DFT results

* gas-phase reaction AlF3 + HBr → AlBrF2 + HF: ωB97X-D3(BJ) interatomic distance R(Al-Br) of the newly created bond in the first product 2.21 Å, Mayer bond order of the first product's new aluminum–bromine bond 1.27, q_Al (Hirshfeld, product 1) 0.71 e, new H–F bond length in the second product 0.93 Å, second-product Mayer bond order for the newly created H–F bond 0.97
* exchange reaction AlF3(g) + BBr3(g) → AlBrF2(g) + BBr2F(g): ωB97X-D3(BJ) interatomic distance R(Al-Br) of the newly created bond in the first product 2.21 Å, Mayer bond order of the first product's new aluminum–bromine bond 1.27, q_Al (Hirshfeld, product 1) 0.71 e, new B–F bond length in the second product 1.31 Å, second-product Mayer bond order for the newly created B–F bond 1.29, Hirshfeld atomic charge of B in the second reaction product 0.20 e